{"formula": "ScVCr2O6", "sg": "R3", "case": "neutral H interstitial, 40-atom cell", "xc": "PBEsol", "density of states N(E) averaged over approximately EF ± 0.4 eV [states/eV per atom]": 0.315, "near-EF spin polarization [%]": -87.68, "net spin magnetisation per cell [μ_B]": 15, "maximum site-projected spin moment [μ_B]": 2.321}
{"formula": "tetragonal GeNb₂SiSb₂", "sg": "No. 115", "case": "neutral niobium antisite on the antimony site, 24-atom cell", "xc": "optB86b-vdW", "density of states N(E) averaged over approximately EF ± 0.4 eV [states/eV per atom]": 0.342}
{"formula": "cubic TiFeCo₄", "sg": "No. 216", "case": "gold substitutional on cobalt, 1 in 16", "xc": "r²SCAN", "remark": "doubtful", "density of states N(E) averaged over approximately EF ± 0.4 eV [states/eV per atom]": 0.991, "near-EF spin polarization [%]": -55.68, "net spin magnetisation per cell [μ_B]": 32.67, "maximum site-projected spin moment [μ_B]": 3.146}
{"formula": "monoclinic Y₃Ag₂Si₄", "sg": "No. 12", "case": "neutral silver vacancy, 27-atom cell", "xc": "HSE06", "density of states N(E) averaged over approximately EF ± 0.4 eV [states/eV per atom]": 0.281}